{"compound": "Hf3Mo3C2N4", "space_group": "P-3m1", "system": "under an applied pressure of 5 GPa", "method": "r2SCAN", "lattice constant a [Å]": 3.052, "lattice constant c [Å]": 16.67, "density [g/cm³]": 11.16, "mean distance to the nearest neighbour [Å]": 2.229, "shortest distance from N to its first shell of neighbours [Å]": 2.215, "longest distance from N to its first shell of neighbours [Å]": 2.277}
{"compound": "Cs4SnGeBr12", "space_group": "R-3m", "method": "SevenNet-0 (machine-learned potential)", "formation energy [eV per atom]": -1.34}